Calculated properties

Within DFT (r2SCAN), the Mn-Co-Rh compound MnCoRh2 (space group P4/mmm) is found to have a volume-normalised absorption cross-section of a small spherical particle in water over 400–700 nm of 14 μm²/μm³ and a volume-normalised absorption cross-section of a small spherical particle in water over 700–1350 nm of 4.4 μm²/μm³.
Ta2NbIn (space group P4/mmm) was studied in DFT (r2SCAN), where its volume-normalised absorption cross-section of a small spherical particle in water over 400–700 nm equals 10 μm²/μm³ and its volume-normalised absorption cross-section of a small spherical particle in water over 700–1350 nm equals 3.7 μm²/μm³.
the Y-Mg-Co compound Y2MgCo2 (space group P4/mbm) was studied in DFT (r2SCAN), where its volume-normalised absorption cross-section of a small spherical particle in water over 400–700 nm equals 16 μm²/μm³ and its volume-normalised absorption cross-section of a small spherical particle in water over 700–1350 nm equals 4.7 μm²/μm³.
yttrium platinum indium silicide (Y3PtIn3Si2) (space group P-62m) was studied in DFT (r2SCAN), where its volume-normalised absorption cross-section of a small spherical particle in water over 400–700 nm equals 11 μm²/μm³ and its volume-normalised absorption cross-section of a small spherical particle in water over 700–1350 nm equals 4.1 μm²/μm³.
Within DFT (r2SCAN), the V-Ni-Ga compound VNiGa2 (space group P4/mmm) is found to have a volume-normalised absorption cross-section of a small spherical particle in water over 400–700 nm of 13 μm²/μm³ and a volume-normalised absorption cross-section of a small spherical particle in water over 700–1350 nm of 3.5 μm²/μm³.
Ta4Nb3Rh (space group P4/mmm) was studied in DFT (r2SCAN), where its volume-normalised absorption cross-section of a small spherical particle in water over 400–700 nm equals 16 μm²/μm³ and its volume-normalised absorption cross-section of a small spherical particle in water over 700–1350 nm equals 3.1 μm²/μm³.
the W-Cr compound W5Cr (space group Cmmm) was studied in DFT (r2SCAN), where its volume-normalised absorption cross-section of a small spherical particle in water over 400–700 nm equals 10 μm²/μm³ and its volume-normalised absorption cross-section of a small spherical particle in water over 700–1350 nm equals 4.5 μm²/μm³.
AmOBr (space group P4/nmm) was studied in DFT (r2SCAN), where its volume-normalised absorption cross-section of a small spherical particle in water over 400–700 nm equals 1.2 μm²/μm³ and its volume-normalised absorption cross-section of a small spherical particle in water over 700–1350 nm equals 3.2 μm²/μm³.
hafnium tantalum carbide (HfTa3C4) (space group Pm-3m) was studied in DFT (r2SCAN), where its volume-normalised absorption cross-section of a small spherical particle in water over 400–700 nm equals 26 μm²/μm³ and its volume-normalised absorption cross-section of a small spherical particle in water over 700–1350 nm equals 5.2 μm²/μm³.
Within DFT (r2SCAN), B8 AlAs is found to have a volume-normalised absorption cross-section of a small spherical particle in water over 400–700 nm of 7.9 μm²/μm³ and a volume-normalised absorption cross-section of a small spherical particle in water over 700–1350 nm of 1.5 μm²/μm³.
scandium zirconium palladium telluride (Sc3Zr3PdTe2) (space group P-62m) was studied in DFT (r2SCAN), where its volume-normalised absorption cross-section of a small spherical particle in water over 400–700 nm equals 18 μm²/μm³ and its volume-normalised absorption cross-section of a small spherical particle in water over 700–1350 nm equals 5.6 μm²/μm³.
the Ca-Ru-Ga compound Ca2RuGa3 (space group P63/mmc) was studied in DFT (r2SCAN), where its volume-normalised absorption cross-section of a small spherical particle in water over 400–700 nm equals 15 μm²/μm³ and its volume-normalised absorption cross-section of a small spherical particle in water over 700–1350 nm equals 6.4 μm²/μm³.
palladium indium antimonide (Pd6In2Sb) (space group P-62m) was studied in DFT (r2SCAN), where its volume-normalised absorption cross-section of a small spherical particle in water over 400–700 nm equals 21 μm²/μm³ and its volume-normalised absorption cross-section of a small spherical particle in water over 700–1350 nm equals 6.1 μm²/μm³.
Within DFT (r2SCAN), the Fe-Rh-Ir compound FeRhIr (space group P3m1) is found to have a volume-normalised absorption cross-section of a small spherical particle in water over 400–700 nm of 9.5 μm²/μm³ and a volume-normalised absorption cross-section of a small spherical particle in water over 700–1350 nm of 2.2 μm²/μm³.
praseodymium gold phosphide (Pr2AuP3) (space group Pnma) was studied in DFT (r2SCAN), where its volume-normalised absorption cross-section of a small spherical particle in water over 400–700 nm equals 11 μm²/μm³ and its volume-normalised absorption cross-section of a small spherical particle in water over 700–1350 nm equals 3.6 μm²/μm³.
the Ta-Nb-W compound Ta2Nb3W2 (space group C2/m) was studied in DFT (r2SCAN), where its volume-normalised absorption cross-section of a small spherical particle in water over 400–700 nm equals 12 μm²/μm³ and its volume-normalised absorption cross-section of a small spherical particle in water over 700–1350 nm equals 4.9 μm²/μm³.
BaMg2Zn4Al (space group R-3m) was studied in DFT (r2SCAN), where its volume-normalised absorption cross-section of a small spherical particle in water over 400–700 nm equals 12 μm²/μm³ and its volume-normalised absorption cross-section of a small spherical particle in water over 700–1350 nm equals 3.3 μm²/μm³.
Within r²SCAN+rVV10, the Ba-Mg-Au-Bi compound Ba2MgAu3Bi4 (space group P-4m2) is found to have a volume-normalised absorption cross-section of a small spherical particle in water over 400–700 nm of 14 μm²/μm³ and a volume-normalised absorption cross-section of a small spherical particle in water over 700–1350 nm of 6.4 μm²/μm³.
Within DFT (r2SCAN), the Sr-Ag-Al compound SrAg2Al (space group P63/mmc) is found to have a volume-normalised absorption cross-section of a small spherical particle in water over 400–700 nm of 48 μm²/μm³ and a volume-normalised absorption cross-section of a small spherical particle in water over 700–1350 nm of 4.6 μm²/μm³.
YAu (space group Cmcm) was studied in DFT (r2SCAN), where its volume-normalised absorption cross-section of a small spherical particle in water over 400–700 nm equals 32 μm²/μm³ and its volume-normalised absorption cross-section of a small spherical particle in water over 700–1350 nm equals 5.1 μm²/μm³.
Within DFT (r2SCAN), lanthanum indium germanide (La2InGe2) (space group P4/mbm) is found to have a volume-normalised absorption cross-section of a small spherical particle in water over 400–700 nm of 14 μm²/μm³ and a volume-normalised absorption cross-section of a small spherical particle in water over 700–1350 nm of 4.3 μm²/μm³.
the Sr-Pt-Zn-Ga compound Sr2Pt4Zn3Ga (space group P-4m2) was studied in DFT (r2SCAN), where its volume-normalised absorption cross-section of a small spherical particle in water over 400–700 nm equals 22 μm²/μm³ and its volume-normalised absorption cross-section of a small spherical particle in water over 700–1350 nm equals 4.8 μm²/μm³.
Ba2ScGeO6 (space group Fm-3m) was studied in DFT (r2SCAN), where its volume-normalised absorption cross-section of a small spherical particle in water over 400–700 nm equals 1.7 μm²/μm³ and its volume-normalised absorption cross-section of a small spherical particle in water over 700–1350 nm equals 8.3 μm²/μm³.
hafnium silver arsenide (Hf6AgAs2) (space group P-62m) was studied in DFT (r2SCAN), where its volume-normalised absorption cross-section of a small spherical particle in water over 400–700 nm equals 14 μm²/μm³ and its volume-normalised absorption cross-section of a small spherical particle in water over 700–1350 nm equals 4.3 μm²/μm³.